Simulation summary

PbGe3Se2Te2 (Cm) | PBEsol0 | calculated lowest direct bandgap 1.415 eV
trigonal SrCu2Se2 (P-3m1) | evGW0@PBEsol | calculated lowest direct bandgap 1.109 eV